Computed values

(101) surface of α-cristobalite SiO2 with 4.9 Q³ silanols/nm², band of the Si-O stretch of OH bonded to Si (mixed with the bend of OH bonded to Si; motion of the slab's own bonds; 5 modes per cell) at the reacting site after the step Ta-O-H* + HfCl4 → Ta-O-HfCl3* + HCl (earlier: TaCl5 binds at O-H and loses Cl as HCl, then H2O replaces the grafted group's Cl with OH, releasing HCl (four times)), 1.6 nm² cell
functional: r2SCAN+rVV10
remark: not checked against measurements; the product may have lower forms
infrared intensity (per cell, field normal to the surface): 230 km/mol

Si(100)-(2×1)-H phase with all dimers doubly occupied as H–Si–Si–H, band of the N-C stretch of CH2 bonded to C and N (mixed with the N-C stretch of CH3 bonded to N; one mode per cell) at the reacting site after the step Si-H* + Hf(NEtMe)4 → Si-NEtMe* + HfH(NEtMe)3, 1.2 nm² cell
functional: PBEsol
remark: not checked against measurements; the product may have lower forms; rough, from few k-points
infrared intensity (per cell, summed over both in-plane directions): 160 km/mol